Within MACE-MPA-0+D3(BJ) (machine-learned potential), stannite CdCu2GeTe4 (P = 0.5 GPa) is found to have a mean atomic volume of 28.1 Å³ per atom.